Simulation summary

At the r²SCAN ΔSCF on r²SCAN+rVV10 geometries level, an F atom (in F5W; bonded to W, and to Ti of the surface; one of 4 alike) of the adsorbed product of the step WF6 → WF5* + F* on clean TiN(100) slab (0.86 nm⁻² coverage) (remark: its lab check passed, but had no case like this; the program warned about the relaxation's electronic state; the product may have lower forms) shows an EB(F 1s) (EF = 0, calibrated to one experimental line) of 685.10 eV.

According to PBEsol ΔSCF on HSE06 geometries, an added F atom (bonded to 1 Si at 1.61 Å; 0.7 Å into the amorphous SiO2 from the interface) at a Si dangling bond (backed by three Si, a model of the Pb1 centre) with added F (charge 0; at the interface) in a stack of model of the nitrided Si(001)–SiO2 interface (remark: atoms' shifts narrowly missed their lab check; one small model of the interface) has a Si-VBM-referenced F 1s binding energy Eb with single-line calibration to experiment of 685.46 eV.

According to PBEsol ΔSCF on r²SCAN geometries, an added F atom (bonded to 1 Al at 1.91 Å and 1 Ta at 2.21 Å with an angle of 173°; 2.1 Å into the amorphous Al2O3 from the electrode's outer plane) at F on O's site (2.1 Å into the amorphous Al2O3 from the electrode's outer plane) in a stack of amorphous Al2O3 between TaN(001) electrodes with 4.8 more O per nm² (remark: atoms' shifts narrowly missed their lab check; one small model of the interface; the stack has a lower, rebuilt form; the oxide's binding energies are probably too high) has a F 1s core-electron binding energy (CEBE) from the Fermi level, with one-line calibration to experiment of 686.24 eV.

At the HSE06 ΔSCF on r²SCAN+rVV10 geometries level, an F atom (in F3Nb; bonded to Nb; one of 3 alike) of the adsorbed product of the step O-H* + O-NbF4* → (O)2NbF3* + HF (earlier: NbF5 monomer binds at O-H and loses F as HF) on amorphous SiO2 bearing 4.1 OH groups per square nanometer (0.69 nm⁻² coverage) (remark: its lab check passed, but had no case like this; one small patch, and a learned potential made the glass; the surface is metastable, as it has a lower form; the product may have lower forms) shows a binding energy Eb of the fluorine 1s level with respect to the vacuum level of the surface without adsorbates (calibrated to one measured line) of 691.08 eV.

At the PBEsol ΔSCF on r²SCAN+rVV10 geometries level, an F atom (in C4F5; bonded to C, and to Hf of the surface) of reacted hexafluorobutadiene (split into C4F5 (on Hf and O) and F (on Hf)) on monoclinic HfO2 with a fluorinated (001) face carrying bridging fluorine at an areal density of 7.6 nm⁻² (0.95 nm⁻² coverage) (remark: its lab check passed, but had no case like this; one of several forms of this termination; the surface is metastable, as it has a lower form; other products may be lower) shows a binding energy Eb of the fluorine 1s level with respect to the vacuum level of the surface without adsorbates (calibrated to one measured line) of 693.38 eV.

According to r²SCAN ΔSCF on HSE06 geometries, an added F atom (bonded to 1 Ga at 2.04 Å, 1 Zn at 2.19 Å and 1 In at 2.32 Å; 6.3 Å into the amorphous InGaZnO4 from the interface) at an O vacancy with added F (charge +1; 6.3 Å into the amorphous InGaZnO4 from the interface) in a stack of amorphous Al2O3/amorphous InGaZnO4 heterostructure (remark: atoms' shifts narrowly missed their lab check; one small model of the interface) has a F 1s BE vs. amorphous InGaZnO4 VBM (calibrated to one measured line) of 683.54 eV.

According to HSE06 ΔSCF on r²SCAN+rVV10 geometries, an F atom (bonded to 2 Zn of the surface) of reacted NF3 (split into NO (with O from the slab, on O) and 3 × F (on Zn)) on (0001)-oriented wurtzite-phase ZnO, surface-hydroxylated to 5.6 bridging OH groups/nm² (0.92 nm⁻² coverage) (remark: its lab check passed, but had no case like this; the slab has an unscreened polarization field; the slab's own field lowers the top's lines by roughly 0.2 eV against the substrate's; other products may be lower) has a binding energy Eb of the fluorine 1s level with respect to the vacuum level of the surface without adsorbates (calibrated to one measured line) of 686.43 eV.

At the RPBE ΔSCF on r²SCAN+rVV10 geometries level, an F atom (bonded to C; F-C 1.34 Å; one of 2 alike) of intact adsorbed hexafluorobutadiene on bare (111)-oriented aluminum surface (0.91 nm⁻² coverage) (remark: its lab check passed, but had no case like this; at best metastable, as a reacted form is lower) shows an EB(F 1s) (EF = 0, calibrated to one experimental line) of 686.81 eV.

According to HSE06 ΔSCF on r²SCAN+rVV10 geometries, an F atom (bonded to 2 In of the surface) of reacted HF (split into F (on In) and H (on O)) on bare (111) slab of bixbyite-phase In2O3 (0.56 nm⁻² coverage) (remark: its lab check passed, but had no case like this; other products may be lower) has a binding energy Eb of the fluorine 1s level with respect to the vacuum level of the surface without adsorbates (calibrated to one measured line) of 688.62 eV.

At the RPBE ΔSCF on r²SCAN+rVV10 geometries level, an F atom (bonded to Ti; one of 2 alike) of intact adsorbed TiF4 on Ru(0001) slab with an ordered (2×2) overlayer of O adatoms in threefold hcp positions (¼ monolayer) (0.99 nm⁻² coverage) (remark: its lab check passed, but had no case like this; a bond of the surface opens) shows an EB(F 1s) (EF = 0, calibrated to one experimental line) of 683.51 eV.

According to HSE06 ΔSCF, an added F atom (bonded to 1 Si at 1.58 Å; 1.5 Å into the amorphous SiO2 from the interface) at an O vacancy with added 2 F (charge 0; at the interface) in a stack of a-SiO2 on a-InGaZnO4 (model 2) (remark: atoms' shifts narrowly missed their lab check; one small model of the interface) has a F 1s BE vs. amorphous InGaZnO4 VBM (calibrated to one measured line) of 683.91 eV.

According to HSE06 ΔSCF, an added F atom (bonded to 1 Al at 1.79 Å; 2.2 Å into the amorphous Al2O3 from the interface) at an As dangling bond (backed by two Ga and one In) with added F (charge -2; 0.7 Å into the amorphous Al2O3 from the interface) in a stack of Al2O3 film on the In0.5Ga0.5As(110) substrate (remark: atoms' shifts narrowly missed their lab check; one small model of the interface; the alloy is an ordered stand-in; the passivant doesn't stay bonded at the defect; the defect has rebonded away from its first site) has a F 1s line position on the binding-energy scale (In0.5Ga0.5As VBM at zero, calibrated to one measured line) of 683.89 eV.